DFT results

At the HSE06 hybrid DFT level, a (110)-cut slab of MoRu<sub>3</sub>Si<sub>2</sub> (ca. 8 Å thick, in the ordered crystal's own setting, outermost Ru sites occupied by Ni) shows a work function of 4.64 eV. According to r²SCAN+rVV10, a (110)-oriented surface of CoCr<sub>2</sub>Se<sub>4</sub> (C2/m) (film thickness 6.8 Å) has a density of states within about 0.2 eV of the Fermi level of 0.273 states/eV per atom, a spin polarisation near the Fermi level of 88.73 % and a largest spin moment on one atom of 3.147 μB.